Task: estimate the LDA result for Sc3In2N5 [C2/m] (remark: doubtful: it includes the strain energy of another functional's geometry).
Answer: ΔHf -1.41 eV per atom